r2SCAN+rVV10 predicts that antimony (0001)/orthorhombic perovskite-type lanthanum gallate (120) has an interfacial separation of 1.98 Å.
r2SCAN+rVV10 predicts that antimony (0001)/titanium dioxide (001) (anatase type) has an interfacial separation of 2.69 Å.
r2SCAN+rVV10 predicts that Pd(111) on ThO2(111) (fluorite structure) has an interfacial separation of 2.22 Å.
r2SCAN+rVV10 predicts that rhodium (111)/monazite-type lanthanum phosphate (010) has an interfacial separation of 2.10 Å.
r2SCAN+rVV10 predicts that Mo(110) on NaF(110) (rock salt structure) has an interfacial separation of 2.42 Å.
r2SCAN+rVV10 predicts that Co(0001) on MoB(112) (α-MoB structure) has an interfacial separation of 1.66 Å.
r2SCAN+rVV10 gives nickel (001)/wurtzite-type zinc oxide (112̄0) an interfacial separation of 1.77 Å.
r2SCAN+rVV10 gives In(101) on Sc2Si2O7(110) (thortveitite structure) an interfacial separation of 2.60 Å.
r2SCAN+rVV10 predicts that tin (100)/fluorite-type thorium dioxide (111) has an interfacial separation of 2.62 Å.
r2SCAN+rVV10 gives zinc (0001)/hafnium oxide (001) (tetragonal zirconia type) an interfacial separation of 2.56 Å.
r2SCAN+rVV10 gives platinum (111)/monoclinic tungsten trioxide-type tungsten trioxide (1̄01) an interfacial separation of 2.01 Å.
r2SCAN+rVV10 gives titanium (0001)/Co2Si-type dinickel silicide (210) an interfacial separation of 1.87 Å.
r2SCAN+rVV10 gives gold (111)/Zr-terminated orthorhombic perovskite-type calcium zirconate (010) an interfacial separation of 2.36 Å.
r2SCAN+rVV10 gives platinum (001)/rock salt-type barium oxide (001) an interfacial separation of 2.54 Å.
r2SCAN+rVV10 predicts that ruthenium aluminide (110)/rhombohedral trifluoride-type aluminum fluoride (112̄0) has an interfacial separation of 2.56 Å.
r2SCAN+rVV10 predicts that platinum (111)/B-type pentoxide-type niobium pentoxide (100) has an interfacial separation of 2.04 Å.